* a-HfO2 with an OH site density of 6.7 sites/nm², reaction O-H* + HfCp(NMe2)3 → O-Hf(C5H5)(NMe2)2* + HNMe2 (HfCp(NMe2)3 = (cyclopentadienyl)tris(dimethylamido)hafnium) at a full inhibitor layer of 3-hexyne (bound by hexyne + H* → C6H11*; 2.5 per nm²), lateral cell area 1.19 nm², under 10 Pa of gas: transition-state theory on HSE06-D3(BJ)//r2SCAN+rVV10 (remark: not checked against measurements; a surface atom is drawn up, over an unknown barrier; an unconfirmed saddle; one patch of a glass that a learned potential made; with estimated vibrations) log10 of the site-normalised net rate (s⁻¹) at 150 °C, parallel reactions not considered -25.9, log10 of the site-normalised net rate (s⁻¹) at 250 °C, parallel reactions not considered -22.3, log10 of the site-normalised net rate (s⁻¹) at 350 °C, parallel reactions not considered -19.9
* bare (100) face of TiN, reaction HfCl4 → HfCl3* + Cl* at a full inhibitor layer of aniline (bound by aniline → C6H6N* + ½ H2; 4.5 per nm²), lateral cell area 1.78 nm², under 10 Pa of gas: transition-state theory on r2SCAN+rVV10 (remark: not checked against measurements; from a constrained structure, not a true saddle; other bonds change too; the inhibitors move aside, over an unknown barrier; with estimated vibrations) log10 of the site-normalised net rate (s⁻¹) at 150 °C, parallel reactions not considered -12.2, log10 of the site-normalised net rate (s⁻¹) at 250 °C, parallel reactions not considered -10.1, log10 of the site-normalised net rate (s⁻¹) at 350 °C, parallel reactions not considered -8.6
* bare Cu(111) surface, reaction [C2H5O]* + Hf(OtBu)4 → OtBu* + [C2H5O]Hf(OtBu)3 (Hf(OtBu)4 = tetrakis(tert-butoxo)hafnium) at a full inhibitor layer of ethanol (bound by EtOH → C2H5O* + ½ H2; 4.7 per nm²), less one molecule per cell,, lateral cell area 1.48 nm², under 10 Pa of gas: transition-state theory on optB88-vdW//r2SCAN+rVV10 (remark: not checked against measurements; from a constrained structure, not a true saddle; with estimated vibrations) log10 of the site-normalised net rate (s⁻¹) at 150 °C, parallel reactions not considered -3.0, log10 of the site-normalised net rate (s⁻¹) at 250 °C, parallel reactions not considered -3.3, log10 of the site-normalised net rate (s⁻¹) at 350 °C, parallel reactions not considered -3.4
* a-Al2O3 with an OH site density of 7.2 sites/nm², reaction MoOF4 → MoOF3* + F* at a full inhibitor layer of acetic acid (bound by AcOH + OH* → C2H3O2* + H2O; 5.4 per nm²), less one molecule per cell,, lateral cell area 1.11 nm², under 10 Pa of gas: transition-state theory on optB88-vdW//r2SCAN+rVV10 (remark: not checked against measurements; one patch of a glass that a learned potential made; the product can fall back, so it assumes a further step that takes 1 s; the reference layer relaxed to a lower form; the slab has a lower form; with estimated vibrations) log10 of the site-normalised net rate (s⁻¹) at 250 °C, parallel reactions not considered -14.2, log10 of the site-normalised net rate (s⁻¹) at 400 °C, parallel reactions not considered -14.2, log10 of the site-normalised net rate (s⁻¹) at 550 °C, parallel reactions not considered -14.2
* amorphous SiO2 with 4.1 OH per nm², carrying the product of O-H* + RuCp2 → O-Ru(C5H5)* + CpH, reaction Ru(C5H5)* + H2 → RuH* + CpH, 1.45 nm² cell, gas at 10 Pa: transition-state theory on r2SCAN+rVV10 (remark: not checked against measurements; a lower path may exist; a structure isn't fully relaxed; one patch of a glass that a learned potential made; the precursor's own reaction is doubtful; the product can fall back, so it assumes a further step that takes 1 s; the slab has a lower form) log10 of the site-normalised net rate (s⁻¹) at 150 °C, parallel reactions not considered -13.3, log10 of the site-normalised net rate (s⁻¹) at 250 °C, parallel reactions not considered -12.9, log10 of the site-normalised net rate (s⁻¹) at 350 °C, parallel reactions not considered -12.7, log10 of the site-normalised net rate (s⁻¹) at 450 °C, parallel reactions not considered -12.5
* NH2/NH-terminated amorphous Si3N4 (4.3 NH2/nm², 4.3 NH/nm²), reaction N-H* + MoO2Cl2 → N-MoO2Cl* + HCl at a full inhibitor layer of hexafluoroacetylacetone (enol) (bound by Hhfac + NH2* → C5HO2F6* + NH3; 1.7 per nm²), lateral cell area 1.16 nm², under 10 Pa of gas: transition-state theory on optB88-vdW//r2SCAN+rVV10 (remark: not checked against measurements; its edge-sharing tetrahedra may be unusually reactive; one patch of a glass that a learned potential made; the slab has a lower form; with estimated vibrations) log10 of the site-normalised net rate (s⁻¹) at 250 °C, parallel reactions not considered -6.0, log10 of the site-normalised net rate (s⁻¹) at 400 °C, parallel reactions not considered -4.9, log10 of the site-normalised net rate (s⁻¹) at 550 °C, parallel reactions not considered -4.2
* bare Ru(0001), reaction [C4H10O3P]H* + HfCp(NMe2)3 → [C4H10O3P]Hf(C5H5)(NMe2)2* + HNMe2 (HfCp(NMe2)3 = (cyclopentadienyl)tris(dimethylamido)hafnium) at a full inhibitor layer of butylphosphonic acid (bound by BuPO3H2 → PC4H10O3* + ½ H2; 5.7 per nm²), 1.57 nm² cell, gas at 10 Pa: transition-state theory on r2SCAN+rVV10 (remark: not checked against measurements; from a constrained structure, not a true saddle; its electronic state is in doubt; the final products' energy is unknown; the reference layer relaxed to a lower form; with estimated vibrations) log10 of the site-normalised net rate (s⁻¹) at 150 °C, parallel reactions not considered -71.7, log10 of the site-normalised net rate (s⁻¹) at 250 °C, parallel reactions not considered -59.3, log10 of the site-normalised net rate (s⁻¹) at 350 °C, parallel reactions not considered -50.9
* bare Mo(110) surface, reaction Mo(NtBu)2(NMe2)2 → Mo(NtBu)(NMe2)2* + NtBu* (Mo(NtBu)2(NMe2)2 = bis(tert-butylimido)bis(dimethylamido)molybdenum) at a full inhibitor layer of butanethiol (bound by BuSH → C4H9S* + ½ H2; 5.9 per nm²), less one molecule per cell,, lateral cell area 1.54 nm², under 10 Pa of gas: transition-state theory on rev-vdW-DF2//r2SCAN+rVV10 (remark: not checked against measurements; a surface atom is drawn up, over an unknown barrier; from a constrained structure, not a true saddle; its electronic state is in doubt; the final products' energy is unknown; with estimated vibrations) log10 of the site-normalised net rate (s⁻¹) at 150 °C, parallel reactions not considered -78.9, log10 of the site-normalised net rate (s⁻¹) at 250 °C, parallel reactions not considered -65.1, log10 of the site-normalised net rate (s⁻¹) at 350 °C, parallel reactions not considered -55.6